Computed values

Within DFT-r2SCAN, intermetallic Sr2In2Ga (#12) is found to have an average interband contribution to Im(ε) in the 800–2500 nm range of 21.